Calculated properties

Q: What does ωB97M-V//ωB97X-D3(BJ) give for the gas-phase dissociative electron attachment e⁻ + WCl5(SMe) → WCl4(SMe)⁻ + Cl (remark: not checked against measurements; far from the other functionals)?
A: The thermochemical threshold energy at 0 K is -1.63 eV.

Task: estimate the rev-vdW-DF2//r2SCAN+rVV10 result for the reaction O-H* + Hf(OtBu)4 → O-Hf(OtBu)3* + tBuOH (Hf(OtBu)4 = tetrakis(tert-butoxo)hafnium) at a full inhibitor layer of butylphosphonic acid (bound by BuPO3H2 + OH* → PC4H10O3* + H2O; 3.4 per nm²), less one molecule per cell, on amorphous SiO2 film surface with an areal OH density of 4.1/nm² (1.45 nm² surface unit cell) (remark: not checked against measurements; one patch of a glass that a learned potential made; the separated products may be too high; the slab has a lower form).
Answer: reaction energy (from the separated reactants to the separated products) 0.64 eV

Task: estimate the rev-vdW-DF2 result for a single Rh dopant replacing a host atom 2.1 Å under the Mo(110) surface.
Answer: height of Rh above the clean surface's top atoms -2.18 Å, displacement of Rh from the lattice site 0.06 Å, distance from Rh to the nearest Mo 2.73 Å, Bader charge of Rh -0.82 e and largest displacement of a host atom 0.11 Å

Q: What does HSE06 on r2SCAN geometries give for a Ga atom (bonded to 4 O; 2.10 Å from the defect) at an O vacancy holding one H (charge +1; as H on metal; the missing O was bonded to 1 In, 1 Ga and 1 Zn; nearest metals In at 1.7 Å, Ga at 2.1 Å, Zn at 2.2 Å, Zn at 2.8 Å and Ga at 3.0 Å) in amorphous InGaZnO4 (cooled at 3 K/ps) (remark: such values missed their lab check; a learned potential made the glass)?
A: The quadrupole coupling C_Q of ⁷¹Ga is -17.2 MHz.

Q: What does DFT-r2SCAN give for P substituting for Hf at the I2 intrinsic stacking fault on (0001) in hafnium (space group P63/mmc) (remark: not checked against measurements)?
A: The segregation energy (on the site nearest the fault plane, negative if bound) is -0.413 eV.

Q: What does rev-vdW-DF2 give for the CN overlayer on NiSi(010) (mixed Ni/Si termination, b < a < c) (1.16 nm² surface supercell) (remark: not checked against measurements)?
A: The mean formation energy per adsorbate (0.9 per nm², against CH4(g), NH3(g) and H2(g)) is 2.06 eV, the mean formation energy per adsorbate (5.2 per nm², against CH4(g), NH3(g) and H2(g)) is 2.12 eV, the mean formation energy per adsorbate (6.9 per nm², against CH4(g), NH3(g) and H2(g)) is 2.27 eV and the mean formation energy per adsorbate (7.8 per nm², against CH4(g), NH3(g) and H2(g)) is 2.44 eV.

Task: estimate the ωB97M-V//ωB97X-D3(BJ) result for the gas-phase dissociation B(OiPr)3⁺ (rearranged) → B(OiPr)2 + OiPr⁺ (rearranged) (remark: not checked against measurements).
Answer: dissociation energy at 0 K 2.67 eV

Q: What does r2SCAN+rVV10//rev-vdW-DF2 give for CH3CH(O)CHN(CH2)CH2 on Si-terminated NiSi2(111) (remark: the same calculation in rev-vdW-DF2 missed its lab check)?
A: The formation energy (against CH4(g), NH3(g), H2O(g) and H2(g)) is 4.33 eV.

Q: What does ωB97M-V/SMD//B3LYP-D4 with no outer waters give for the [In(C2H3N3)(H2O)5]³⁺ complex in water (octahedral, singlet, ligand bound by 1 ring N, protonated at ring N; ligand, in any protonation state: 1,2,4-triazole)?
A: The Wiberg bond order from In to the ligand's ring N is 0.41, the lowest Wiberg bond order from In to water is 0.31 and the highest Wiberg bond order from In to water is 0.32.

Task: estimate the ωB97M-V//ωB97X-D3(BJ) result for the gas-phase dissociative electron attachment e⁻ + SiH2(NMe2) → SiH2 + NMe2⁻ (remark: not checked against measurements).
Answer: thermochemical threshold energy at 0 K 2.39 eV

Q: What does DFT-r2SCAN give for C bound to a monovacancy in copper (space group Fm-3m) (C coordination: 5 Cu, incl. E_f(vacancy), C source: CH4, H2 released) (remark: not checked against measurements)?
A: The solution energy (without zero-point energy) is 4.94 eV and the solution energy (with zero-point energy) is 4.36 eV.

Q: What does HSE06-D3(BJ)//r2SCAN+rVV10 give for the reaction O-H* + Sn(iPr)(NMe2)3 → O-Sn(iPr)(NMe2)2* + HNMe2 (first ligand exchange) on bixbyite In2O3(111) ALD starting surface with 3.4 bridging hydroxyls (OH) per nm² (surface cell area 1.78 nm²) (remark: not checked against measurements)?
A: The adsorption energy before reaction (negative if bound) is -1.77 eV, the reaction energy (from the separated reactants to the separated products) is -0.97 eV, the reaction energy (from the separated reactants to the separated products, at the best site found) is -2.07 eV, the reaction energy (from the separated reactants to the adsorbed products, before desorption) is -1.69 eV and the desorption energy of the gaseous product is 0.72 eV.